First-principles data

- wurtzite Al0.67Sc0.33N with Y on 12.5% of the cation sites, stress-free, one quasi-random Al26Sc16Y6N48 cell: r2SCAN (remark: the same calculation in r2SCAN+rVV10 missed its lab check) optical permittivity perpendicular to c 5.28, optical permittivity along c 5.49